PET-MAD-S 1.6 (machine-learned potential) gives InAl2NAs2 [Imm2] an E_f of -0.58 eV per atom.
DFT (r2SCAN) gives TaNiCu2 [P4mm] an E_f of 0.01 eV per atom.
PET-MAD-S 1.6 (machine-learned potential) predicts that Mg3Pd4Al2 [P-3m1] has an incompressibility of 107 GPa.
Experimentally, unstrained CaS (Fm-3m) has a smallest direct gap of 5.3 eV. DD-PBE0 gives calcium sulfide [P6_3/mmc] (uniaxial strain ∥ [11-20]: -1%) a calculated direct band gap of 4.232 eV.
DFT (r2SCAN) gives HgHfPd [P4/nmm] a mass per unit volume of 13.87 g cm⁻³, a mean nearest-neighbour (NN) spacing of 2.839 Å and a unit-cell parameter a of 3.400 Å.
r2SCAN+D3(BJ) gives CsH2P [Cm] an E_f of -0.39 eV per atom.
hybrid DFT (HSE06) predicts that Cu3S2 [R32] (lattice parameters set to Pd3S2 values) (remark: doubtful: the average over energy may be far from the value at the Fermi level itself, and can even change the other way) has a density of states N(E) averaged over approximately EF ± 0.2 eV of 0.816 states/eV per atom.
In experiments on unstrained HgSe (F-43m), the band gap is 0.0 eV (zero-gap material). TPSSh gives zinc-blende HgSe [F-43m] (-1% biaxial strain in the (110) plane) a calculated direct band gap of 0.212 eV and an average in-plane stress (tensile positive) of -0.724 GPa.